Calculated properties

With DFT (r2SCAN), we obtain for B as a dilute alloying solute in GaTi2C MAX phase (P6_3/mmc, #194) a solution energy of B on the C site of -0.47 eV, an E_sol(B_C) at the solubility limit of 1.01 eV and a change in supercell volume on replacing one carbon atom with boron of 2.7 Å3.
Calculations on B as a dilute alloying solute in NbZr5C6 (C2/m, #12) with DFT (r2SCAN) yield a solution energy of B on the C site of 0.13 eV, an E_sol(B_C) at the solubility limit of 1.07 eV and a change in supercell volume on replacing one carbon atom with boron of 2.6 Å3.
Calculations on B as a dilute alloying solute in Ta3ZrC4 (I4/mmm, #139) with DFT (r2SCAN) yield a solution energy of B on the C site of -0.29 eV, an E_sol(B_C) at the solubility limit of 0.46 eV and a change in supercell volume on replacing one carbon atom with boron of 2.0 Å3.
Calculations on B as a dilute alloying solute in TaHf5C4 (C2/m, #12) with DFT (r2SCAN) yield a solution energy of B on the C site of -1.52 eV, an E_sol(B_C) at the solubility limit of 0.33 eV and a change in supercell volume on replacing one carbon atom with boron of 2.9 Å3.